First-principles data

tetragonal Y2Ru5ZnB2 [P4/mbm, No. 127] | r²SCAN | CIELAB lightness: 76 | a*: 6 | b* (CIELAB color): 9 | C*: 10
orthorhombic Zr6In5Ga [Immm, No. 71] | r²SCAN | CIELAB lightness: 74 | a*: 3 | b* (CIELAB color): 1 | C*: 3
monoclinic TaNb5Ru4 [C2/m, No. 12] | r²SCAN | CIELAB lightness: 83 | a*: -1 | b* (CIELAB color): 1 | C*: 1
orthorhombic PtTi6N4 [Cmcm, No. 63] | r²SCAN | CIELAB lightness: 78 | a*: 2 | b* (CIELAB color): 3 | C*: 3
hexagonal Hf4SiC2P [P-6m2, No. 187] | r²SCAN | CIELAB lightness: 78 | a*: 4 | b* (CIELAB color): 6 | C*: 8
hexagonal SrPd6Sn4 [P-6m2, No. 187] | r²SCAN | CIELAB lightness: 77 | a*: 0.00 | b* (CIELAB color): 1 | C*: 1
rhombohedral Sc4Pd2CuIn [R-3m, No. 166] | r²SCAN | CIELAB lightness: 67 | a*: 3 | b* (CIELAB color): 5 | C*: 6
tetragonal La5AlTe4 [I4/m, No. 87] | r2SCAN+rVV10 | CIELAB lightness: 62 | a*: 2 | b* (CIELAB color): 15 | C*: 15